DFT results

[PBEsol] BaCu in R-3m, (11-20) surface, 6.6 Å film: density of states within about 0.2 eV of the Fermi energy = 0.781 states/eV per atom
[optPBE-vdW] Al₃AsGaP₃, film with its surfaces parallel to the (112̄0) planes, approximately 10 Å thick, indexed in the unit cell of the ordered structure: electron affinity (EA) = 4.08 eV